{"compound": "one Co atom on suspended single-layer 1T-PtS2 with a closest-spaced pair of V_S, one per face", "system": "at the top of the penetration barrier", "method": "r2SCAN+rVV10", "remark": "the saddle is unconfirmed", "energy required to deform the sheet [eV]": 2.40}
{"compound": "one Pd atom on free-standing intact monolayer h-BN under 2% biaxial tension", "system": "at the top of the penetration barrier", "method": "r2SCAN+rVV10", "energy required to deform the sheet [eV]": 10.64}
{"compound": "one Ru atom on free-standing pristine monolayer MoS2 in the 1H phase, under 2% biaxial tension", "system": "at the top of the penetration barrier", "method": "r2SCAN+rVV10", "energy required to deform the sheet [eV]": 6.15}
{"compound": "single Ir atom on suspended h-BN monolayer containing one Stone-Wales (5-7-7-5) defect", "system": "at the top of the penetration barrier", "method": "r2SCAN+rVV10", "remark": "the atom heals the defect", "energy required to deform the sheet [eV]": 1.58}